Calculated properties

| crystal | symmetry | method | shear modulus G [GPa] | elastic modulus [GPa] |
|---|---|---|---|---|
| zinc orthotitanate (Zn₂TiO₄) | Pnma, orthorhombic | DFT-r2SCAN | 27 | 71 |
| HgCd₃S₄ | I4̄2m, tetragonal | r2SCAN+rVV10 | 15 | 42 |
| Mn₃Ir₅ | Cmmm, orthorhombic | DFT-r2SCAN | 157 | 389 |
| HfZr₂Se₆ | P3̄m1, trigonal | DFT-r2SCAN | 18 | 44 |
| ScMgB | P3̄m1, trigonal | r2SCAN+rVV10 | 58 | 140 |
| Zn2Sn2AsP3 | C2 | DFT-r2SCAN | 42 | 104 |
| Mg₄VO₅ | I4/m, tetragonal | r2SCAN+rVV10 | 131 | 314 |
| Sm₂ZnSb₄ | P4̄m2, tetragonal | r2SCAN+rVV10 | 34 | 88 |
| SrCr₁₀O₁₅ | Cmce, orthorhombic | r2SCAN+U | 85 | 219 |
| Sc3In2Te6 | C2/m | r2SCAN+rVV10 | 23 | 58 |
| pyrochlore Lu2Hf2O7 | Fd-3m | r2SCAN+rVV10 | 104 | 265 |
| CaPtTeO₆ | P312, trigonal | DFT-r2SCAN | 56 | 144 |
| V2O3(SeO4)2 | P21/c | DFT-r2SCAN | 20 | 51 |
| PdCu₄ | P4₂/m, tetragonal | DFT-r2SCAN | 52 | 142 |
| LiBiGe₃Te₅ | Cm, monoclinic | DFT-r2SCAN | 16 | 39 |
| Ca3NiTi8F40 | P1 | DFT-PBEsol | 11 | 29 |